Computed values

| Compound | Case | Method | Remark | Result |
|---|---|---|---|---|
| dried a-SiO2 with strained, exposed Si atoms and 1.4 free OH groups per nm² | O atom (bonded to C and Si) of intact adsorbed Si(nPr)(OMe)3, at a coverage of 0.69/nm² | HSE06 ΔSCF on r2SCAN+rVV10 geometries | not checked against measurements; one small patch, and a learned potential made the glass; the surface is metastable, as it has a lower form | core-level O 1s binding-energy shift (relative to O bonded to C and Si in gaseous Si(nPr)(OMe)3) 0.72 eV |
| NH3-mediated hydrolytic cleavage of the Si–Si bond of the silicon model cluster SiH2(SiH3)-SiH3 in water | microsolvated by 3 extra waters, 1 mol/L etchant, associative route | ωB97M-V/C-PCM//B3LYP-D4 | this method missed its lab check | activation free energy at 25 °C (largest rise from the reactants or any earlier minimum) 90.6 kJ/mol; log10 of the Eyring rate constant per bond (s⁻¹) at 25 °C and 1 M etchant -3.1 |
| wurtzite-structure GaN with 16.7% of its cation sites occupied by Er | 0 GPa, one Ga40Er8N48 quasirandom supercell, lowest of the unconstrained ferroelectric switching paths found, 48 formula units | LDA | not checked against measurements | activation barrier for ferroelectric switching 95.8 meV per formula unit |
| hydroxylated monoclinic HfO2(-111), with 2.3 terminal OH and 2.3 bridging OH per nm² | surface Hf atom (bonded to 6 O, and to O of the adsorbate; 1.8 Å below the adsorbate-free surface's top heavy atom) beside the adsorbed product of the step O-MoF5* + H2O → O-MoF4(OH)* + HF (earlier: MoF6 binds at O-H and loses F as HF), coverage 0.76 per nm² | PBEsol ΔSCF on r2SCAN+rVV10 geometries | its lab check passed, but had no case like this; its calibration, in a metal, may not carry over; the product may have lower forms; less sure for a transition metal in a compound | BE(Hf 4f7/2) relative to E_vac of the surface prior to adsorption (single-line experimental calibration) 21.12 eV |
| AlH3(CO)(g) dissociating to AlH3(g) and CO(g) | - | PBE0-D3(BJ)//ωB97X-D3(BJ) | not checked against measurements | bond dissociation energy at 0 K 0.52 eV |
| star-C4 adsorbed on Ni-terminated δ-Ni2Si(100) (axes b < a < c) | star-C4: three bare carbon atoms around a fourth | rev-vdW-DF2 | the surface itself rearranges | net adsorbate charge (Bader partitioning of the electron density) -2.91 e; work-function difference between the surface with and without the adsorbate, one adsorbate per 1.05 nm² 0.26 eV; harmonic ν_max of the adsorbate 1196 1/cm |
| (Ca, Ge)-codoped w-AlN with Ca on 16.7% and Ge on 16.7% of cation sites | relaxed lattice parameters and positions (zero stress), one Al32Ca8Ge8N48 SQS, no configurational averaging | HSE06 | the same calculation in r2SCAN+rVV10 missed its lab check | thickness-extensional coupling factor squared, k_t² 4.4 % |
| 4H-carborundum | H_i-Ti_Si associate, 4H polytype, charge -1, Cs symmetry, local vibrational mode: the 3rd highest of 3 | RPBE at r2SCAN's lattice | - | ν_harm 1233 1/cm |
| MnP-type PdSi(010) with one adsorbed F atom per cell | 137 Å² surface cell | r2SCAN + Boltzmann transport | this method missed its lab check on pure metals | diffuse scattering fraction 1 - p (0 for specular scattering) 0.624; dρ/d(1/t) per surface in the thick-film limit, averaged over transport directions 14.34 μΩ cm nm; thickness-normalised excess resistivity Δρ·d for one surface of a thick film, current in the [100] direction 11.84 μΩ cm nm; thickness-normalised excess resistivity Δρ·d for one surface of a thick film, current in the [001] direction 16.83 μΩ cm nm; defect cross-section for diffuse scattering 24.1 Å²; resistivity-thickness product increment from surface defects, per unit areal density (1 nm⁻²), referenced to the clean surface 5.53 μΩ cm nm |
| Si3H8* → SiH3SiHSiH3* + H* on Si-terminated C54-TiSi2(111) (8.8 preadsorbed Si/nm²) | surface cell area 1.36 nm² | RPBE//rev-vdW-DF2 | not checked against measurements | reaction energy for separately adsorbed reactants and products -0.64 eV |
| elemental silicon-I | V_Si-Al_Si associate, total magnetic moment 2 μB for q = -1 and 1 μB for q = -2 | HISS | the spin is unsure; it has rearranged away from the named sites; such values missed their lab check | reorganisation energy λ for q = -1, starting at the q = -2 equilibrium geometry 0.17 eV; reorganisation energy λ for q = -2, starting at the q = -1 equilibrium geometry 0.32 eV |
| gaseous GeCl3(dmp) | name: trichloro(3-dimethylaminopropyl)germane | binary-encounter-Bethe (BEB) theory on Hartree-Fock orbitals with an ωB97M-V threshold | not checked against measurements | peak electron-impact TICS 26.7 Å²; peak position of the electron-impact ionization cross section 74 eV |